{"compound": "SrLa3Au4", "space_group": "P4/mmm", "method": "r²SCAN+SOC", "N(E) within ~0.4 eV of EF [states/eV per atom]": 0.718}
{"compound": "ordered Sc3Hf0.5Zr0.5", "space_group": "Pmm2, orthorhombic", "method": "r2SCAN", "N(E) within ~0.4 eV of EF [states/eV per atom]": 1.449, "Voigt–Reuss–Hill shear modulus [GPa]": 35.97, "Young's modulus (Voigt–Reuss–Hill average) [GPa]": 91.36, "ΔH_mix relative to Sc3Zr (Pmmn) and Sc3Hf (Pmmn) [meV per atom]": 0.437, "polycrystalline Poisson's ratio ν (Hill average)": 0.270, "longitudinal sound velocity vl (polycrystalline) [km s⁻¹]": 4.955}
{"compound": "Pd2Si", "space_group": "P31m", "system": "Bi substituting for Pd (4-fold site), 1 in 18", "method": "PBEsol", "N(E) within ~0.4 eV of EF [states/eV per atom]": 0.261}
{"compound": "Ca2MgAg3", "space_group": "P-3m1, trigonal", "method": "r²SCAN+SOC", "N(E) within ~0.4 eV of EF [states/eV per atom]": 0.498}
{"compound": "Co3Ni2Ag3", "space_group": "Cmmm, orthorhombic", "method": "PBEsol", "N(E) within ~0.4 eV of EF [states/eV per atom]": 1.298, "spin polarization P close to the Fermi level [%]": -75.95, "maximum local spin moment [Bohr magnetons]": 1.787, "magnetocrystalline anisotropy K per atom (K > 0 for an easy axis) [meV per atom]": 0.020, "uniaxial magnetocrystalline anisotropy constant Ku (positive for easy axis) [MJ/m³]": 0.248, "orbital moment of the most magnetic element [Bohr magnetons]": 0.125}
{"compound": "RuCu3Al4", "space_group": "P4/mmm, tetragonal", "system": "neutral v_{Cu} defect (site 2 of 3), 32 atoms per supercell", "method": "TM", "N(E) within ~0.4 eV of EF [states/eV per atom]": 0.351}
{"compound": "YCo9Si2", "space_group": "I41/amd", "system": "As substituting for Si, 1 in 4", "method": "PBEsol", "N(E) within ~0.4 eV of EF [states/eV per atom]": 1.205, "spin polarization P close to the Fermi level [%]": -39.21, "net magnetic moment of the simulation cell (spin only) [Bohr magnetons]": 17.98, "maximum local spin moment [Bohr magnetons]": 1.120}
{"compound": "MgTi5Ni6", "space_group": "C2/m, monoclinic", "method": "rev-vdW-DF2", "N(E) within ~0.4 eV of EF [states/eV per atom]": 1.040}
{"compound": "body-centered cubic molybdenum", "method": "rev-vdW-DF2", "N(E) within ~0.4 eV of EF [states/eV per atom]": 0.700}
{"compound": "MgTiGa2", "space_group": "P4/mmm, tetragonal", "system": "neutral v_{Ti} defect, 32 atoms per supercell", "method": "HSE06", "N(E) within ~0.4 eV of EF [states/eV per atom]": 0.327}
{"compound": "W2Mo7Pt3", "space_group": "Pm, monoclinic", "system": "Ta_{W} defect (site 2 of 2), substitution level 1/4", "method": "MGGAC", "N(E) within ~0.4 eV of EF [states/eV per atom]": 0.825}
{"compound": "Zr2CoPt", "space_group": "Pmc21, orthorhombic", "method": "r2SCAN", "N(E) within ~0.4 eV of EF [states/eV per atom]": 0.745, "Voigt–Reuss–Hill shear modulus [GPa]": 42.19, "Young's modulus (Voigt–Reuss–Hill average) [GPa]": 116.5, "polycrystalline Poisson's ratio ν (Hill average)": 0.380, "longitudinal sound velocity vl (polycrystalline) [km s⁻¹]": 4.618, "transverse sound velocity vt of the polycrystalline aggregate [km s⁻¹]": 2.031}